Computed values

DD-PBE0 on HSE06 geometries predicts that Nb on Zr's site next to a vacancy of O in monoclinic ZrO2 in P21/c (charge -2, spin 1/2, on the O site with 4 Zr at a mean 2.21 Å, about C1 symmetry, nucleus: Zr with 6 O at 2.11 to 2.24 Å, 3.12 Å from the atom with the most spin) (remark: hardly checked against measurements for such a metal; the isotropic part lacks core polarization) has a ⁹¹Zr dipolar hyperfine term T (A∥ = a<sub>iso</sub> + 2T) of 3.58 MHz.
HSE06 predicts that the Sr–Mg complex (SrHf–MgHf) in ordered Hf<sub>0.5</sub>Zr<sub>0.5</sub>O<sub>2</sub> in Pc (polar orthorhombic phase, Hf and Zr in alternate (001) planes, charge -1, spin 1/2, about C1 symmetry, nucleus: Zr with 7 O at 2.04 to 2.50 Å, 3.46 Å from the atom with the most spin) (remark: this charge is never the stable one; the isotropic part lacks core polarization) has a ⁹¹Zr dipolar hyperfine term T (A∥ = a<sub>iso</sub> + 2T) of -0.54 MHz.